Calculated properties

Q: What does r²SCAN+rVV10 give for Te4V [P4/nbm] (remark: metallic, and in good metals electrons carry most of the heat)?
A: The B/G is 2.38, the longitudinal sound velocity is 2.98 km/s, the transverse wave speed c_T is 1.55 km/s, the Debye-averaged speed of sound is 1.73 km/s, the Θ_D is 169 K and the minimum lattice thermal conductivity κ_min is 0.36 W m⁻¹ K⁻¹.

Q: What does r²SCAN+U+rVV10 give for Cs8Ni3O8 [C2/m]?
A: The Curie–Weiss temperature is -5.1 K.

Q: What does DFT-r2SCAN give for iron(III) tantalate [C2/m]?
A: The Curie–Weiss temperature is -481 K.
When FeTaO4 (P42/mnm) is measured, the Curie-Weiss temperature is -456 K.

Task: estimate the r²SCAN+U result for BiNiO6Te [P-31c].
Answer: bismuth 6s density of states at the Fermi energy per eV per bismuth atom 0.034, bismuth 6p density of states at the Fermi energy per eV per bismuth atom 0.029, nickel 3d density of states at the Fermi energy per eV per nickel atom 0.52, tellurium 5s density of states at the Fermi energy per eV per tellurium atom 0.002, tellurium 5p density of states at the Fermi energy per eV per tellurium atom 0.008 and oxygen 2p density of states at the Fermi energy per eV per oxygen atom 0.21

Task: estimate the r²SCAN+rVV10 shifted to the HSE06 gap result for C16H16ClNO2S [P-1].
Answer: refractive index at 589 nm for light polarized almost perpendicular to the bc plane 1.70, refractive index at 589 nm for light polarized at 24° to b 1.81 and refractive index at 589 nm at 25° to the c axis 2.11

Task: estimate the DFT-r2SCAN result for SrLa5Zn6 [Cmmm].
Answer: maximum ρλ over the transport axes 19.2 ×10⁻¹⁶ Ω m² and degree of transport spin polarisation -5 %

Q: What does r²SCAN+rVV10 give for CsRaSe4V [P2_1/m]?
A: The principal component of the electric field gradient at the vanadium site is -1.49 ×10²¹ V/m², the (V_xx − V_yy)/V_zz at the V site is 0.69, the magnitude of C_Q(V) is 1.87 MHz and the frequency of the uppermost V NQR line is 0.380 MHz.

Task: estimate the DFT-HSE06 result for Mg3ZnO4 [P-43m].
Answer: calculated E_g 4.45 eV

Q: What does DFT-HSE06 give for BaCaMnF7 [P21/c]?
A: The calculated E_g is 3.91 eV.

Q: What does r²SCAN shifted to the HSE06 gap give for La2MgZnS5 [Cmc21]?
A: The refractive index in the long-wavelength limit is 2.53, the electronic contribution to the dielectric constant is 6.42, the refractive index at 589 nm is 2.70, the long-wavelength Δn is 0.017, the birefringence (λ = 589 nm) is 0.015 and the direct absorption edge (α = 1 μm⁻¹) is 2.56 eV.

Task: estimate the DFT-r2SCAN result for I4O20Rb2U3 [P-1].
Answer: stiffness coefficient c24 -2.7 GPa, stiffness coefficient c25 7.2 GPa, stiffness coefficient c26 -8.4 GPa, stiffness coefficient c34 -4.9 GPa, stiffness coefficient c35 -1.3 GPa and stiffness coefficient c36 -0.2 GPa

Q: What does r²SCAN+rVV10 give for CoK2Se2 [Ibam]?
A: The VB1–VB2 splitting in the spin channel of the VBM is 0.03 eV.

Q: What does DFT-r2SCAN give for Ti6C2O3N [C2/m]?
A: The CIELAB lightness is 83, the CIELAB a* is -4, the CIELAB b* (+ yellow, − blue) is 12 and the chroma in the CIE L*a*b* colour space is 13.

Task: estimate the DFT-r2SCAN result for Ge2Sb2TiZr [P4mm].
Answer: shortest Ge–Ge distance 2.66 Å, shortest Ti–Ge distance 2.76 Å, shortest Ti–Sb distance 2.88 Å, shortest Zr–Ge distance 2.88 Å and shortest Zr–Sb distance 2.95 Å

Q: What does DFT-r2SCAN give for H5K3O14P4 [C2/c]?
A: The B/G is 1.61, the longitudinal sound velocity is 4.30 km/s, the transverse wave speed c_T is 2.50 km/s, the Debye-averaged speed of sound is 2.78 km/s, the Θ_D is 356 K and the minimum lattice thermal conductivity κ_min is 0.96 W m⁻¹ K⁻¹.

Q: What does r²SCAN+rVV10 give for HgKPS4 [P2_1/m]?
A: The shortest P–S distance is 1.99 Å, the shortest Hg–S distance is 2.45 Å and the shortest K–S distance is 3.29 Å.

Task: estimate the DFT-r2SCAN result for Ca2CrNbO6 [Fm-3m].
Answer: average on-site plus induced spin moment μ_s per Cr 2.94 μ_B

Task: estimate the DFT-r2SCAN result for AlS4Y6 [Cmcm].
Answer: K_0 83 GPa

Q: What does r²SCAN+rVV10 give for Cs3ScTe6U2 [C2/m]?
A: The shortest Sc–Te distance is 3.00 Å, the shortest U–Te distance is 3.18 Å and the shortest Cs–Te distance is 3.74 Å.

Task: estimate the r²SCAN+rVV10 result for GeP3Rb5 [Pnma].
Answer: conduction-band effective mass 1.20 m_e

Q: What does DFT-r2SCAN give for AuCu2Y2 [P4/mbm]?
A: The optical reflectivity R at 450 nm is 35 %, the optical reflectivity R at 550 nm is 55 %, the optical reflectivity R at 633 nm is 64 % and the optical reflectivity R at 650 nm is 64 %.

Q: What does r²SCAN shifted to the HSE06 gap + SOC give for bismuth sulfochloride [Pnma]?
A: The refractive index in the long-wavelength limit is 2.75, the electronic contribution to the dielectric constant is 7.58, the refractive index at 589 nm is 3.19, the long-wavelength Δn is 0.122, the birefringence (λ = 589 nm) is 0.220 and the direct absorption edge (α = 1 μm⁻¹) is 2.14 eV.

Q: What does r²SCAN+U give for NaAgCuF6 [P42nm]?
A: The formation energy from the elements is -1.83 eV/atom.

Task: estimate the DFT-r2SCAN result for PtSc2Si3 [Fmmm].
Answer: K_0 123 GPa